Computed values

crystal, case, theory, remark, ¹⁷O quadrupolar coupling constant C_Q [MHz]
amorphous InGaZnO₄ quenched at 3 K/ps, "O atom (bonded to 2 Ga and 1 Zn; 2.75 Å from the defect) at an O vacancy holding two H (charge 0; as two H on metals; the missing O was bonded to 1 In, 1 Ga and 2 Zn; nearest metals Ga at 1.9 Å, Zn at 2.2 Å, In at 2.4 Å, Zn at 2.5 Å and Ga at 3.5 Å)", LAK on r2SCAN geometries, such values missed their lab check; a learned potential made the glass, 4.29